1. 2H-WS2 (space group P63/mmc), Cl on S's site next to interstitial H, 2H polytype, at the measured lattice, charge 0, Cs symmetry: DFT-r2SCAN bond length H-W (at the defect) 1.617 Å, net spin moment 0 μB